{"formula": "monoclinic CsPb", "sg": "C2/c", "xc": "DFT-r2SCAN", "magnetic moment per atom [μB per atom]": 0.00}
{"formula": "monoclinic Na4VO4F", "sg": "Cc", "xc": "DFT-PBE", "magnetic moment per atom [μB per atom]": 0.00}
{"formula": "orthorhombic Na3VO4", "sg": "Pmn2_1", "xc": "r2SCAN+U", "magnetic moment per atom [μB per atom]": 0.00}
{"formula": "hexagonal Pb7Br2Cl12", "sg": "P-6", "xc": "r2SCAN+rVV10", "magnetic moment per atom [μB per atom]": 0.00}